Formula & Case & Theory & Remark & Result \\
\hline
bare MgO(100) surface & F atom (bonded to Cl) of intact adsorbed ClF3, θ = 0.71 nm⁻² & PBEsol ΔSCF on r2SCAN+rVV10 geometries & its lab check passed, but had no case like this; at best metastable, as a reacted form is lower; less sure, as electrons probably drifted into a level that the hole pulls down & core-level F 1s binding energy (from the vacuum level of the adsorbate-free surface, calibrated to one measured line) 688.53 eV \\
clean m-HfO$_2$(001) & F atom (bonded to 2 Hf of the surface; one of 2 alike) of reacted XeF2 (split into Xe (on Hf) and 2 × F (on Hf)), θ = 0.95 nm⁻² & r2SCAN ΔSCF on r2SCAN+rVV10 geometries & its lab check passed, but had no case like this; the surface is metastable, as it has a lower form; other products may be lower & core-level F 1s binding energy (from the vacuum level of the adsorbate-free surface, calibrated to one measured line) 690.35 eV \\
bare Si0.5Ge0.5(100), with buckled dimers (p(2×2)) & F atom (in F3S; bonded to S; F-S 1.60 Å) of reacted SF6 (split into F3S (on Ge), F (on Ge) and 2 × F (on Si)), coverage 0.82 per nm² & HSE06 ΔSCF on r2SCAN+rVV10 geometries & its lab check passed, but had no case like this; one random arrangement of the alloy; other products may be lower; less sure, as electrons probably drifted into a level that the hole pulls down & core-level F 1s binding energy (from the vacuum level of the adsorbate-free surface, calibrated to one measured line) 691.03 eV \\
bare Al(111) slab & F atom (bonded to W; F-W 1.84 Å; one of 2 alike) of intact adsorbed WF6, θ = 0.91 nm⁻² & PBEsol ΔSCF on r2SCAN+rVV10 geometries & its lab check passed, but had no case like this; partly dissociated, with a bond stretched by over 18%; at best metastable, as a reacted form is lower & core-level F 1s binding energy (from the Fermi level, calibrated to one measured line) 684.69 eV \\